DFT results

tetragonal ordered Ba$_{0.1}$Sr$_{0.1}$Ca$_{0.8}$(110) slab in P4/m, 6.2 Å thick film
functional: DFT (PBEsol)
surface energy: 0.57 J/m2

Cd2Zn3Se4Te in Imm2, (100) surface, 8.5 Å film
functional: PET-MAD-S 1.6 (machine-learned potential)
surface energy: 0.34 J/m2

cubic EuS(001) slab in Fm$\bar{3}$m, 8.6 Å thick film
functional: SevenNet-0 (machine-learned potential)
surface energy: 0.43 J/m2

PdAg3 in I4/mmm, (100) surface, 10.3 Å film
functional: EAM (force field)
surface energy: 1.10 J/m2

Mo3Nb2VS12, sheet
functional: DFT (PBE)
formation energy: -0.93 eV/atom

hexagonal CaFCl(11$\bar{2}$0) slab in P6$_3$/mmc, 3.9 Å thick film
functional: DFT (PBE)
mean distance to the nearest neighbour: 2.392 Å
distance between the film's outermost nuclei: 2.522 Å
shortest distance between two atoms: 2.146 Å

trigonal In$_3$NPAs(11$\bar{2}$0) slab in P3m1, 8.0 Å thick film
functional: DFT (PBEsol)
surface energy: 0.43 J/m2

trigonal Sc$_2$InGaO$_6$(10$\bar{1}$0) slab in P$\bar{3}$m1, 8.7 Å thick film
functional: DFT (PBEsol)
ionization potential: 5.92 eV

cubic Mg$_2$PbO$_4$ in Fd$\bar{3}$m
functional: DFT-LDA
electron effective mass: 0.19 m_e

trigonal ordered GaP$_{0.5}$As$_{0.5}$ in P3m1, $\mathrm{In_{Ga}}$ center (site 1 of 6), 1 of 18 replaced
functional: DFT (PBEsol)
lattice constant a: 3.925 Å
lattice constant c: 19.45 Å
mean distance from the doped site to its 4 nearest neighbours: 2.571 Å
change in volume per atom: 1.276 %

trigonal TaNb$_2$V$_2$N$_5$ in P3m1
functional: PW91
remark: doubtful: the average over energy may be far from the value at the Fermi level itself, and can even change the other way
density of states within about 0.4 eV of the Fermi level: 0.160 states/eV per atom

PtTeS, sheet
functional: rSCAN
remark: doubtful: it includes the strain energy of another functional's geometry
energy of mixing from PtTe2 and PtS2 as such sheets: 41.09 meV/atom

trigonal MoSTe in P$\bar{3}$m1, 2D sheet, 2 ML
functional: PBE+D3(BJ)
ionization potential: 5.89 eV

trigonal SnSTe in P3m1, 2D sheet, 4 ML
functional: r2SCAN+rVV10
density of states within about 0.2 eV of the Fermi level: 0.243 states/eV per atom

Bi2Te3-type In2Te3 in R-3m, sheet, 3 layers
functional: r2SCAN+D4
cleavage energy: 0.28 J/m2

As$_2$Se$_3$, 2D sheet
functional: DFT (PBEsol)
ionization potential: 5.28 eV